DFT results

According to DFT (r2SCAN), SnInZn$_{2}$Sr (I4mm, No. 107) has an interband part of Im ε(ω) at a photon energy of 0.5 eV of 22, an interband part of Im ε(ω) at a photon energy of 0.75 eV of 16, an interband part of Im ε(ω) at a photon energy of 1 eV of 13, an interband part of Im ε(ω) at a photon energy of 1.25 eV of 21, an interband part of Im ε(ω) at a photon energy of 1.5 eV of 24 and an interband part of Im ε(ω) at a photon energy of 2 eV of 24.

According to DFT (r2SCAN), Pd$_{8}$Ti$_{2}$Ge (Immm, No. 71) has an interband part of Im ε(ω) at a photon energy of 0.5 eV of 41, an interband part of Im ε(ω) at a photon energy of 0.75 eV of 34, an interband part of Im ε(ω) at a photon energy of 1 eV of 37, an interband part of Im ε(ω) at a photon energy of 1.25 eV of 31, an interband part of Im ε(ω) at a photon energy of 1.5 eV of 37 and an interband part of Im ε(ω) at a photon energy of 2 eV of 31.

At the DFT (r2SCAN) level, GaIr$_{2}$Sc (P4/mmm, No. 123) shows an interband part of Im ε(ω) at a photon energy of 3 eV of 18 and an interband part of Im ε(ω) at a photon energy of 5 eV of 15.

At the DFT (r2SCAN) level, Ti$_{4}$HfN$_{4}$ (I4/m, No. 87) shows an interband part of Im ε(ω) at a photon energy of 3 eV of 7.7 and an interband part of Im ε(ω) at a photon energy of 5 eV of 5.8.

According to DFT (r2SCAN), Zn$_{4}$AgPt$_{3}$ (Pmmm, No. 47) has an interband part of Im ε(ω) at a photon energy of 0.5 eV of 69, an interband part of Im ε(ω) at a photon energy of 0.75 eV of 34, an interband part of Im ε(ω) at a photon energy of 1 eV of 16, an interband part of Im ε(ω) at a photon energy of 1.25 eV of 11, an interband part of Im ε(ω) at a photon energy of 1.5 eV of 10 and an interband part of Im ε(ω) at a photon energy of 2 eV of 9.3.

According to DFT (r2SCAN), PdMg$_{2}$CaBa (P4/mmm, No. 123) has an interband part of Im ε(ω) at a photon energy of 0.5 eV of 35, an interband part of Im ε(ω) at a photon energy of 0.75 eV of 24, an interband part of Im ε(ω) at a photon energy of 1 eV of 18, an interband part of Im ε(ω) at a photon energy of 1.25 eV of 13, an interband part of Im ε(ω) at a photon energy of 1.5 eV of 12 and an interband part of Im ε(ω) at a photon energy of 2 eV of 12.

At the DFT (r2SCAN) level, ScRuGa2 (Fm-3m) shows an interband part of Im ε(ω) at a photon energy of 3 eV of 9.6 and an interband part of Im ε(ω) at a photon energy of 5 eV of 14.

According to DFT (r2SCAN), Pt$_{4}$NiMg$_{5}$ (P4/mmm, No. 123) has an interband part of Im ε(ω) at a photon energy of 0.5 eV of 30, an interband part of Im ε(ω) at a photon energy of 0.75 eV of 24, an interband part of Im ε(ω) at a photon energy of 1 eV of 28, an interband part of Im ε(ω) at a photon energy of 1.25 eV of 27, an interband part of Im ε(ω) at a photon energy of 1.5 eV of 22 and an interband part of Im ε(ω) at a photon energy of 2 eV of 14.

At the DFT (r2SCAN) level, Y4InC2Bi (P-6m2) shows an interband part of Im ε(ω) at a photon energy of 0.5 eV of 14, an interband part of Im ε(ω) at a photon energy of 0.75 eV of 23, an interband part of Im ε(ω) at a photon energy of 1 eV of 20, an interband part of Im ε(ω) at a photon energy of 1.25 eV of 15, an interband part of Im ε(ω) at a photon energy of 1.5 eV of 16 and an interband part of Im ε(ω) at a photon energy of 2 eV of 12.

According to DFT (r2SCAN), AuPd$_{3}$Y$_{2}$Ge$_{4}$ (P-4m2, No. 115) has an interband part of Im ε(ω) at a photon energy of 3 eV of 10 and an interband part of Im ε(ω) at a photon energy of 5 eV of 7.4.

According to r2SCAN+rVV10, RhCa$_{4}$ (Cmce, No. 64) has an interband part of Im ε(ω) at a photon energy of 3 eV of 3.9 and an interband part of Im ε(ω) at a photon energy of 5 eV of 2.2.

According to DFT (r2SCAN), Ir$_{2}$NiCo (C2/m, No. 12) has an interband part of Im ε(ω) at a photon energy of 3 eV of 18 and an interband part of Im ε(ω) at a photon energy of 5 eV of 6.2.

At the DFT (r2SCAN) level, HoRu2Ge2 (I4/mmm) shows an interband part of Im ε(ω) at a photon energy of 3 eV of 9.4 and an interband part of Im ε(ω) at a photon energy of 5 eV of 8.7.

At the DFT (r2SCAN) level, InMgSr$_{3}$ (Cmcm, No. 63) shows an interband part of Im ε(ω) at a photon energy of 0.5 eV of 83, an interband part of Im ε(ω) at a photon energy of 0.75 eV of 45, an interband part of Im ε(ω) at a photon energy of 1 eV of 27, an interband part of Im ε(ω) at a photon energy of 1.25 eV of 20, an interband part of Im ε(ω) at a photon energy of 1.5 eV of 15 and an interband part of Im ε(ω) at a photon energy of 2 eV of 7.3.

According to DFT (r2SCAN), Rh$_{7}$Y$_{4}$Ge$_{6}$ (Im-3m, No. 229) has an interband part of Im ε(ω) at a photon energy of 0.5 eV of 62, an interband part of Im ε(ω) at a photon energy of 0.75 eV of 26, an interband part of Im ε(ω) at a photon energy of 1 eV of 16, an interband part of Im ε(ω) at a photon energy of 1.25 eV of 16, an interband part of Im ε(ω) at a photon energy of 1.5 eV of 22 and an interband part of Im ε(ω) at a photon energy of 2 eV of 27.

According to DFT (r2SCAN), Sn$_{4}$ZnPd$_{3}$Ca$_{2}$ (P-4m2, No. 115) has an interband part of Im ε(ω) at a photon energy of 3 eV of 8.7 and an interband part of Im ε(ω) at a photon energy of 5 eV of 6.3.